Compound  System  Functional  Remark  Result
4H-SiC  H_i-Sc_Si pair, 4H polytype, charge -2, Cs symmetry, local vibrational mode: the 2nd highest of 3  r2SCAN  -  mode kinetic energy fraction on the defect H 0.92; kinetic energy fraction of the mode localized on a C neighbor at 2.25 Å from the defect H 0.03; inclination to the c axis of the motion of the hydrogen atom in the defect 23 °
anatase TiO2 with 1 Ga for Ti and 1 interstitial H in 8 formula units  lowest arrangement found, stress-free, space group P1, the ideal anatase cell's axes a ≤ b  LDA  not checked against measurements; includes local shifts around the defects  average polar displacement of Ti along a 0.018 Å; average Ti polar off-centering along b 0.011 Å; average polar shift of Ti in the c direction 0.027 Å; ionic contribution to the polarization based on formal charges 4.2 μC/cm²